Simulation summary

Formula; System; Theory; Remark; Average bond length for the stretching mode [Å]
clean Si(100)-p(2×2) with buckled dimers; band of the C-C stretch of CH3 bonded to C (one mode per cell) at the reacting site after the step Hf(NEtMe)4 → Hf(NEtMe)3* + NEtMe*, 1.2 nm² supercell; rev-vdW-DF2; the product may have lower forms; 1.525